DFT results

At the HSE level, B substituting for Zn in a sheet of ZnMoO4 (1 in 6) (remark: doubtful) shows an E_vac − E_VBM of 6.01 eV.
At the HSE level, the (0 1 0) MnAgBr3 surface (C2/m) (12.2-Å-thick slab) shows an E_vac − E_VBM of 7.48 eV.
At the GGA-PBEsol level, the (100) surface of Cs2NbSeCl5 (I4mm) (7.3 Å film) shows an E_vac − E_VBM of 6.25 eV.
According to DFT-LDA, a two-dimensional crystal of Pt3MnO8 (R-3m) (2 monolayers) (remark: not the ground state) has an E_vac − E_VBM of 7.08 eV.